crystal	space group	case	method	remark	result
C8H4KNO2	P21/c	-	r2SCAN+rVV10	-	average volume per atom 11.2 Å³/atom
CaFe4Ga8	I4/mmm	-	r²SCAN	-	average volume per atom 15.0 Å³/atom
Y6Si2Se3S	C2/m	-	r²SCAN	-	real part ε1 of the complex permittivity for 633 nm light 4.1; imaginary relative permittivity (2nk) at 633 nm 8.5
SrIr6In6	Immm	Mössbauer hyperfine parameters of 193Ir	r²SCAN	-	mean IS (vs. metallic Ir) -0.80 mm/s
Rb2PdF5	P4/mmm	-	HSE	-	calculated minimum direct band gap 2.99 eV
Mg4IrIn	C2/c	-	r²SCAN	-	resistivity–mean free path product along the worst axis 27.1 ×10⁻¹⁶ Ω m²
ScNb3Mn8	Cm	-	r²SCAN	-	plasma frequency ωp 1.53 eV; root-mean-square Fermi velocity 1.35 ×10⁵ m/s; electrical resistivity times electron MFP 31.0 ×10⁻¹⁶ Ω m²; lowest plasma frequency ωp 1.06 eV; largest principal plasma frequency 1.89 eV; ρλ product along the best axis 21.8 ×10⁻¹⁶ Ω m²
NaCr2PaO8	I-4m2	-	r²SCAN	-	conduction-band density-of-states effective mass 17 mₑ; 300 K effective density of conduction-band states NC 1.7e+21 cm^-3; E(next same-spin CB) − E(lowest CB) 0.00 eV; mh 16 mₑ; valence band DOS mass 13 mₑ; valence-band effective DOS at 300 K 1.2e+21 cm^-3
MgZnIn	P63/mmc	-	r²SCAN	-	average volume per atom 20.1 Å³/atom
Zn3Ni2Mn4O12	C2/c	-	r2SCAN+U shifted to the HSE06 gap	-	refractive index at 589 nm at 27° to the c axis 2.55; index of refraction along b at a wavelength of 589 nm 2.57; principal refractive index at 589 nm (45° from a) 2.59
Nb6Ni16Ge7	Fm-3m	-	r²SCAN	-	interband imaginary permittivity ε″ at 0.5 eV 108; interband imaginary permittivity ε″ at 0.75 eV 57; interband imaginary permittivity ε″ at 1 eV 29; interband imaginary permittivity ε″ at 1.25 eV 27; interband imaginary permittivity ε″ at 1.5 eV 31; interband imaginary permittivity ε″ at 2 eV 24
Ni4Pt4Cu	I4/mmm	-	r²SCAN	-	magnitude of the Ni spin magnetic moment with spin-orbit coupling 0.93 μB; magnitude of the Pt spin magnetic moment with spin-orbit coupling 0.34 μB; total ms (with SOC) 4.84 μB per formula unit
NiAu6	C2/m	-	r²SCAN	elastically unstable	stiffness coefficient c46 17.6 GPa
Hf3C2	R-3m	-	r²SCAN	-	mean net atomic charge of Hf from Bader analysis 1.45 e; mean net atomic charge of C from Bader analysis -2.18 e
Cs3CoCl7	P21/c	-	r2SCAN+U+rVV10	-	CBM effective mass 3.60 mₑ
HfFe4Ga	F-43m	-	r²SCAN	-	interband imaginary permittivity ε″ at 3 eV 15; interband imaginary permittivity ε″ at 5 eV 9.2
Na3MnCr2Se6	C2/m	-	r²SCAN	-	Cr quadrupolar coupling magnitude 3.18 MHz; frequency of the uppermost Cr NQR line 1.68 MHz
KReCl6	F-43m	-	r2SCAN+rVV10	-	density of states at the Fermi level with spin-orbit coupling 0.54 per eV per atom
C21H15NO3	P-1	-	r2SCAN+rVV10	-	2p orbital population per C atom (occupied states) 2.7; barycentre of the filled part of the C 2p band referenced to the valence band edge Ev -5.12 eV; 1s orbital population per H atom (occupied states) 0.7; barycentre of the filled part of the H 1s band referenced to the valence band edge Ev -6.02 eV; 2p orbital population per O atom (occupied states) 4.4; barycentre of the filled part of the O 2p band referenced to the valence band edge Ev -4.86 eV
Fr3Rb5H8	R-3m	-	r2SCAN+rVV10	-	CBM effective mass 0.50 mₑ
NbVCoPt	Pmmm	-	r²SCAN	-	average Bader volume per Nb atom 13.4 Å³; average Bader volume per V atom 10.3 Å³; average Bader volume per Co atom 12.9 Å³; average Bader volume per Pt atom 20.3 Å³
Na3BN2	P21/c	-	HSE	-	calculated minimum direct band gap 3.04 eV; calculated band gap including spin-orbit coupling 2.89 eV
Cs2SeBr2Cl4	I4/mmm	-	r2SCAN+rVV10	-	Vzz(Br) 47.9 ×10²¹ V/m²; asymmetry parameter η of the Br EFG tensor 0.00; Br quadrupolar coupling magnitude 357 MHz; frequency of the uppermost Br NQR line 179 MHz; Vzz(Cl) 21.4 ×10²¹ V/m²; asymmetry parameter η of the Cl EFG tensor 0.04
KCaBr3	Cmcm	-	r2SCAN+rVV10	-	Vzz(K) 0.31 ×10²¹ V/m²; asymmetry parameter η of the K EFG tensor 0.56; K quadrupolar coupling magnitude 0.454 MHz; frequency of the uppermost K NQR line 0.239 MHz; Vzz(Ca) 0.64 ×10²¹ V/m²; asymmetry parameter η of the Ca EFG tensor 0.47